First-principles data

Compound & Case & Functional & Remark & Result \\
\hline
*CH₃CH₂I → *C₂H₅ + *I on C₆H₆*-precovered Mo(110), 1.7 C₆H₆* nm⁻² & slab cell with a surface area of 1.75 nm² & RPBE//rev-vdW-DF2 & further bonds break past the saddle & Ea from the adsorbed reactant 0.14 eV; reverse reaction barrier with respect to separately adsorbed products 1.76 eV \\
hydrogen interstitial (H_i) in a-In-Ga-Zn-O with In:Ga:Zn = 2:3:1 & 174-atom cell, configuration 2, Fermi energy at the conduction band edge, ½H₂ reference & HSE06 (relaxed in HSE06) & a learned potential made the glass; not checked against measurements & formation energy of a hydroxyl with two nearby trapped electrons at the most stable site in charge state -1 -0.32 eV \\
the aqueous cleavage of the Mo-N bond of MoO2(OH)-NHMoO2OH (a cluster model of the oxidised surface of a nitride of Mo) by HF & 3 further explicit waters, etchant at 1 mol/L, a path on which the metal first binds the new group & LC-ωPBE-D3(BJ)/SMD//B3LYP-D4 & this method missed its lab check; the change with temperature is unreliable; the metal has fewer neighbors than in many solids, so may react far more easily than its film; the metal may hold too few waters; ωB97M-V's barriers on metals are below measured ones; forms with a further bridge, which can be much lower, were left out & per-bond log10 TST rate (rate in s⁻¹) for 1 M etchant at T = 80 °C 9.3 \\
the gas-phase insertion Ti(CH3)2Cp2 + SiH2 → Ti(SiH2CH3)(CH3)Cp2 & - & r2SCAN-D4//ωB97X-D3(BJ) & the same calculation in ωB97M-V missed its lab check on transition metals' reaction enthalpies & 298 K reaction enthalpy -293.9 kJ mol⁻¹ \\